DFT results

Calculations on a two-dimensional crystal of GeSc$_{2}$SeTe$_{3}$ (strained +1% along both in-plane axes) with MS2 (remark: doubtful) yield an electron affinity χ of 4.74 eV.

With PBE, we obtain for Hf$_{2}$MgO$_{5}$ (Cmcm, #63) an average electron effective mass of 1.57 mₑ.

Calculations on AuO$_{2}$ (Fd$\bar{3}$m, #227) with PBE (remark: doubtful) yield a formation energy from the elements of 0.40 eV per atom.

With PBE, we obtain for cubic NaO$_{3}$Ta (Pm$\bar{3}$m, #221) (+3% strain along the [001] axis, no transverse cell relaxation) (remark: without LO-TO splitting) a maximum zone-center phonon frequency (no LO-TO splitting) of 549 cm⁻¹.

With WC, we obtain for rock salt CdS (Fm$\bar{3}$m, #225) (remark: doubtful: the gap is so narrow that the bands may be crossed or inverted) a theoretical lowest direct band-gap energy E$_{dir}$ of 1.756 eV. When CdS (P63mc) is measured, the band gap is 2.4 eV (bulk).

Calculations on B2NP (R3m) with GFN1-xTB (tight binding) yield a cell volume per atom of 9.0 Å³ per atom.

With PBE, we obtain for AlGaTi$_{2}$ (Cmmm, #65) (+1.5% strain along the [010] axis, no transverse cell relaxation) (remark: without LO-TO splitting) a maximum zone-center phonon frequency (no LO-TO splitting) of 319 cm⁻¹.

With r²SCAN, we obtain for a two-dimensional crystal of HfSSe (remark: doubtful) an ionization energy of 6.15 eV.

With optB88-vdW, we obtain for CdZnTe2 (Cm) (-1.5% biaxial strain in the (001) plane) a theoretical band-gap energy of 0.86 eV.

Calculations on Pd$_{2}$Se$_{2}$Te$_{4}$V (P3m1, #156) with MACE-MPA-0 (machine-learned potential) (remark: doubtful: it includes the strain energy of another functional's geometry) yield a formation energy from the elements of -0.29 eV per atom.

Calculations on S$_{4}$SeZn$_{5}$ (Imm2, #44) with r²SCAN yield a crystal density of 4.403 g/cm3, an average nearest-neighbour interatomic distance of 2.342 angstrom, a lattice parameter along the a axis of 3.851 angstrom, a cell parameter along the b axis of 19.25 angstrom, a cell length c of 5.435 angstrom and an average distance from the Zn site to its 4 nearest neighbors of 2.357 angstrom.

Calculations on Mg2GeSiO6 (R3) with r²SCAN yield a theoretical lowest direct band-gap energy E$_{dir}$ of 5.257 eV.

Calculations on Mg$_{2}$Se$_{2}$SnTe (P3m1, #156) (at p = 1.5 GPa) with PBE (remark: doubtful: the gap is so narrow that the bands may be inverted) yield an average electron effective mass of 0.25 mₑ.

With PBEsol, we obtain for AlIn3P4 (P-43m) (-1% uniaxial strain along [110]) a crystal density of 4.300 g/cm3, an average nearest-neighbour interatomic distance of 2.440 angstrom, a shortest In–neighbor distance in the first coordination shell of 2.530 angstrom, a maximum distance from In to its first-shell neighbors of 2.536 angstrom and a mean lateral strain ε$_{lat}$ of 0.279 %.

With HSE06, we obtain for Ba2SnTiO6 (Fm-3m) a theoretical lowest direct band-gap energy E$_{dir}$ of 4.274 eV.

With LDA, we obtain for YScIn2N4 (R-3m) (R-3m order with 33% unlike pairs) (remark: doubtful: it includes the strain energy of another functional's geometry) a ΔE vs. R3m order of 0.337 meV atom⁻¹.